First-principles data

Calculations on TlCuSe2 (I-42d) with DFT-r2SCAN yield a colour parameter L* of 62, a CIE a* of 2, a yellowness (b*) of 9 and a CIE 1976 a,b chroma of 9.

With DFT-r2SCAN, we obtain for intermetallic Ba3In9Sn2 (Immm, orthorhombic) a colour parameter L* of 83, a CIE a* of 0.00, a yellowness (b*) of -1 and a CIE 1976 a,b chroma of 1.

Calculations on intermetallic LaZn2 (Imma, orthorhombic) with DFT-r2SCAN yield a colour parameter L* of 83, a CIE a* of -3, a yellowness (b*) of -1 and a CIE 1976 a,b chroma of 3.

With DFT-r2SCAN, we obtain for Sc6As2P3Te (C2/m, monoclinic) a colour parameter L* of 69, a CIE a* of 0.00, a yellowness (b*) of 1 and a CIE 1976 a,b chroma of 1.

Calculations on Ti3CoAl3Si2 (titanium cobalt aluminum silicide) (P-62m, hexagonal) with DFT-r2SCAN yield a colour parameter L* of 77, a CIE a* of -1, a yellowness (b*) of -1 and a CIE 1976 a,b chroma of 1.

With DFT-r2SCAN, we obtain for CaPd6Ga4 (P-6m2) a colour parameter L* of 78, a CIE a* of 3, a yellowness (b*) of 2 and a CIE 1976 a,b chroma of 3.

With DFT-r2SCAN, we obtain for CuAuTeSe3 (P2_1/m, monoclinic) a colour parameter L* of 73, a CIE a* of -1, a yellowness (b*) of 2 and a CIE 1976 a,b chroma of 2.

With DFT-r2SCAN, we obtain for Cs4TlPb3F12 (Im-3m) a colour parameter L* of 25, a CIE a* of -4, a yellowness (b*) of -6 and a CIE 1976 a,b chroma of 7.

With DFT-r2SCAN, we obtain for intermetallic V3Ru7 (Immm, orthorhombic) a colour parameter L* of 87, a CIE a* of 0.00, a yellowness (b*) of -1 and a CIE 1976 a,b chroma of 1.

Calculations on intermetallic NiAl14 (P4_2/mnm, tetragonal) with DFT-r2SCAN yield a colour parameter L* of 95, a CIE a* of 0.00, a yellowness (b*) of 1 and a CIE 1976 a,b chroma of 1.

Calculations on YGa2 (Imma) with DFT-r2SCAN yield a colour parameter L* of 77, a CIE a* of -1, a yellowness (b*) of -3 and a CIE 1976 a,b chroma of 3.

Calculations on Zr3O (zirconium oxide) (P6_322, hexagonal) with DFT-r2SCAN yield a colour parameter L* of 78, a CIE a* of -3, a yellowness (b*) of 0.00 and a CIE 1976 a,b chroma of 3.

With DFT-r2SCAN, we obtain for intermetallic ScPt3 (P6_3/mmc, hexagonal) a colour parameter L* of 79, a CIE a* of -2, a yellowness (b*) of -5 and a CIE 1976 a,b chroma of 6.

Calculations on LaRhPb (P-62m) with DFT-r2SCAN yield a colour parameter L* of 76, a CIE a* of 1, a yellowness (b*) of 1 and a CIE 1976 a,b chroma of 1.

Calculations on PdPt2Cu2 (Cmmm) with DFT-r2SCAN yield a colour parameter L* of 86, a CIE a* of 1, a yellowness (b*) of 6 and a CIE 1976 a,b chroma of 6.

With DFT-r2SCAN, we obtain for La6Mg23Te (lanthanum magnesium telluride) (Fm-3m, cubic) a colour parameter L* of 85, a CIE a* of -1, a yellowness (b*) of 6 and a CIE 1976 a,b chroma of 6.

With DFT-r2SCAN, we obtain for L12 MnNi3 (Pm-3m, cubic) a colour parameter L* of 83, a CIE a* of -6, a yellowness (b*) of 2 and a CIE 1976 a,b chroma of 7.

Calculations on Ba5La3Se8 (barium lanthanum selenide) (R-3m, rhombohedral) with r²SCAN+rVV10 yield a colour parameter L* of 33, a CIE a* of 2, a yellowness (b*) of -18 and a CIE 1976 a,b chroma of 18.

Calculations on intermetallic Ca2Ir2Sn (Immm, orthorhombic) with DFT-r2SCAN yield a colour parameter L* of 73, a CIE a* of 5, a yellowness (b*) of 3 and a CIE 1976 a,b chroma of 6.

Calculations on intermetallic Pt2AuZn6 (Immm, orthorhombic) with DFT-r2SCAN yield a colour parameter L* of 89, a CIE a* of -1, a yellowness (b*) of 7 and a CIE 1976 a,b chroma of 7.

Calculations on intermetallic Sc2MgRh4In (R-3m, rhombohedral) with DFT-r2SCAN yield a colour parameter L* of 75, a CIE a* of 0.00, a yellowness (b*) of 5 and a CIE 1976 a,b chroma of 5.

With r²SCAN+rVV10, we obtain for Sr2Sc2Bi2S (strontium scandium bismuth sulfide) (I4/mmm, tetragonal) a colour parameter L* of 67, a CIE a* of -1, a yellowness (b*) of -3 and a CIE 1976 a,b chroma of 3.

Calculations on intermetallic HfNiPt (P4/nmm, tetragonal) with DFT-r2SCAN yield a colour parameter L* of 84, a CIE a* of -1, a yellowness (b*) of 1 and a CIE 1976 a,b chroma of 1.

Calculations on BaCuSnSb (barium copper tin antimonide) (Cmcm, orthorhombic) with r²SCAN+rVV10 yield a colour parameter L* of 76, a CIE a* of 2, a yellowness (b*) of 0.00 and a CIE 1976 a,b chroma of 2.